Computed values

Within r2SCAN, Al3Mn(011) surface in Cmcm is found to have an electron work function of 4.2 eV.
Within r2SCAN, the (10-12) surface of Sc4SiN3 in P63/mmc is found to have a surface formation energy of 1.9 J/m².
AlCuNi in Cmcm was studied in derived from ABINIT (r2SCAN) and from the RPA on formation and cohesion (on r2SCAN's orbitals), where its random-phase approximation energy of formation relative to the DFT value equals 0.032 eV/atom.
Within r2SCAN, Ga2ZnSc3(11-20) surface in P-3m1 is found to have an electron work function of 4.0 eV.
Within the RPA on the bulk modulus (on r2SCAN's orbitals), Ag2CaTe2 in P-3m1 is found to have a bulk modulus in the random-phase approximation of 48 GPa.
Pt3Cs2Se4 in Fmmm (light: 520, lifetime: 1, gap: HSE06, bands: semilocal, shift: -0.17) was studied in HSE06, with r2SCAN's spin-orbit correction and a shift set by hand (remark: with an input set by hand), where its calculated band gap E_g in the photovoltaic cell equals 2.07 eV.
Within r2SCAN, Ag2Ga2Se3S in C2 is found to have a mass per unit volume of 5.43 g cm⁻³, a formation energy with respect to competing phases of 2 meV/atom and a cohesive energy of 3.30 eV/atom.
The (103) surface of YFe2Ge2 in I4/mmm was studied in r2SCAN, where its surface formation energy equals 1.2 J/m².
Mn7F16 in R-3 was studied in PBEsol+DMFT at 600 K, where its proportion of states on the magnetic ions at that gap's poorer edge equals 86 %.
Ni2O(SO4) in I41/amd was studied in r2SCAN+U, where its shear modulus equals 65 GPa and its elastic modulus equals 168 GPa.
Within r2SCAN, Tm3Lu in P63/mmc (remark: 4f moments left out) is found to have a magnetic moment of 0.6 Bohr magnetons per atom.
Within r2SCAN, CsClO3 (cesium chlorate) in R3m is found to have a bulk modulus of 18 GPa.
Within r2SCAN, BiScB2O6 in R-3 is found to have a V/N of 11 A^3/atom.
Within r2SCAN, Pr2Ga in Pnma is found to have a ΔE_f of -0.5 eV/atom.
Zn3HgSe4 in I-42m was studied in HSE06, where its ΔE_f equals -0.7 eV/atom.
Within r2SCAN, the (10-1) surface of Y2PtZn in P21/m is found to have a surface formation energy of 1.2 J/m².
Within HSE06, with r2SCAN's spin-orbit correction, SiTe (silicon monotelluride) in Cmc2_1 is found to have a calculated band gap E_g in the photovoltaic cell of 0.93 eV. As measured, SiTe (amorphous) has an optical gap of 1.24 eV (mobility edge to mobility edge transition, pump-probe reflectivity).
AlMgCaNaSi4O12 in C2 was studied in HSE06, where its calculated lowest direct bandgap equals 7.16 eV.
BiLiCs2F6 in Fm-3m was studied in AFQMC on cohesion (against r2SCAN), where its ΔE_coh (AFQMC − DFT) equals 0.01 eV/atom.
Within HSE06, LaBa2SbO6 in R-3 is found to have a calculated lowest direct bandgap of 6.00 eV, a mass per unit volume of 6.54 g cm⁻³ and a formation energy with respect to competing phases of -58 meV/atom.
ZnBa2O3 in C2/c was studied in derived from the RPA on the volume (on r2SCAN's orbitals), where its mass density ρ within the random phase approximation (RPA) equals 6.17 g cm⁻³.
Within r2SCAN, Ba2O2F2 in C2/m is found to have a ΔE_f of -3.1 eV/atom.
Na4Mg(SCN)6 in P-31c was studied in r2SCAN, where its magnetic moment equals 0.0 Bohr magnetons per atom.
MgZn2Te3 in Cc was studied in G0W0 with spin-orbit coupling, where its calculated electronic band gap equals 2.8 eV.